Calculated properties

An Y–Ga defect pair (YAl–GaAl) in α-Al2O3 (charge -1, spin 1/2, about C1 symmetry, nucleus: O with 2 Al at 1.70 to 1.78 Å and 1 Y at 2.03 Å, 2.39 Å from the atom with the most spin) was studied in r2SCAN on HSE06 geometries (remark: this charge is never the stable one; in a test radical the isotropic part was over 25% off the all-electron value), where its isotropic hyperfine interaction with the oxygen-17 nucleus equals -80.5 MHz and its ¹⁷O dipolar hyperfine coupling T (A∥ = a_iso + 2T) equals -13.5 MHz.
A vacancy–Si defect pair (VO–SiZr) in monoclinic ZrO2 (P21/c) (charge +1, spin 1/2, on the O site with 3 Zr at a mean 2.09 Å, about C1 symmetry, nucleus: O with 4 Zr at 2.12 to 2.34 Å, 2.12 Å from the atom with the most spin) was studied in PBEsol on HSE06 geometries (remark: this charge is never the stable one), where its isotropic hyperfine interaction with the oxygen-17 nucleus equals -8.23 MHz, its ¹⁷O dipolar hyperfine coupling T (A∥ = a_iso + 2T) equals -1.67 MHz, its electric quadrupole interaction constant eQV_zz/h of O-17 equals -0.68 MHz and its atomic spin population (Voronoi partitioning) equals 0.013 electrons.